DFT results

An iron-for-gallium substitution adjacent to a tin-for-gallium substitution in gallium(III) nitride (charge +1, spin 5/2, about Cs symmetry, nucleus: Ga with 4 N at 1.94 to 1.95 Å, 3.17 Å from the atom with the most spin, mean of 2 alike) was studied in DD-PBE0 on HSE06 geometries, where its ⁶⁹Ga quadrupolar coupling constant C_Q equals 3.55 MHz and its site spin magnetisation (Voronoi-cell integration) equals 0.010 electrons.